When wurtzite AlN co-doped with Mg (16.7% of cation sites) and Ta (8.33% of cation sites) ((0001) film at 0% biaxial strain, one quasi-random Al36Mg8Ta4N48 cell, single domain) is calculated with r²SCAN+rVV10, the e33 (clamped-ion) is -0.45 C/m², the ion-relaxation contribution to e33 is 2.27 C/m² and the clamped-ion elastic constant C33 is 426 GPa.
We ran r²SCAN+rVV10 on C-doped polar orthorhombic ZrO2 (Pca2₁) with C on 3.12% of cation sites (stress-free, one quasi-random Zr31CO64 cell, single domain, axis 1 the long one and 3 along the polarization as counted from fluorite) and found that its e33 (clamped-ion) is 0.62 C/m², its ion-relaxation contribution to e33 is -1.88 C/m² and its clamped-ion elastic constant C33 is 433 GPa.
When wurtzite GaN with a Sc cation site fraction of 41.7% and every dopant column along c fully occupied (stress-free, Ga28Sc20N48 cell, single domain) is calculated with r²SCAN+rVV10, the e33 (clamped-ion) is -0.82 C/m², the ion-relaxation contribution to e33 is 2.79 C/m² and the clamped-ion elastic constant C33 is 338 GPa.
We ran r²SCAN+rVV10 on polar orthorhombic (Pca2_1) ZrO2, Al on 6.25% of cation sites, compensating O vacancies on 1.56% of O sites, uncompensated O vacancies on 3.12% of O sites (stress-free, one quasi-random Zr30Al2O61 cell, single domain, axis 1 the long one and 3 along the polarization as counted from fluorite) and found that its e33 (clamped-ion) is 0.56 C/m², its ion-relaxation contribution to e33 is -1.73 C/m² and its clamped-ion elastic constant C33 is 417 GPa.
When wurtzite AlN co-doped with Li (4.17% of cation sites) and P (4.17% of cation sites) (stress-free, one quasi-random Al44Li2P2N48 cell, single domain) is calculated with r²SCAN+rVV10, the e33 (clamped-ion) is -0.42 C/m², the ion-relaxation contribution to e33 is 1.94 C/m² and the clamped-ion elastic constant C33 is 473 GPa.
When vacancy-compensated Ca-doped wurtzite AlN (Ca on 6.25% of cation sites, vacancies on 2.08% of N sites) (stress-free, one quasi-random Al45Ca3N47 cell, single domain) is calculated with r²SCAN+rVV10, the e33 (clamped-ion) is -0.36 C/m², the ion-relaxation contribution to e33 is 2.71 C/m² and the clamped-ion elastic constant C33 is 431 GPa.
We ran r²SCAN+rVV10 on polar orthorhombic (Pca21) Hf0.5Zr0.5O2 with Ga on 6.25% of the cation sites and compensating vacancies on 1.56% of the O sites ((111) film at 0% biaxial strain, one quasi-random Hf15Zr15Ga2O63 cell, single domain, axis 1 the long one and 3 along the polarization as counted from fluorite) and found that its e33 (clamped-ion) is 0.58 C/m², its ion-relaxation contribution to e33 is -1.87 C/m² and its clamped-ion elastic constant C33 is 444 GPa.
When wurtzite GaN with Sc on 25% of the cation sites, with the dopants filling whole columns along c (stress-free, Ga36Sc12N48 cell, single domain) is calculated with r²SCAN+rVV10, the e33 (clamped-ion) is -0.87 C/m², the ion-relaxation contribution to e33 is 2.26 C/m² and the clamped-ion elastic constant C33 is 384 GPa.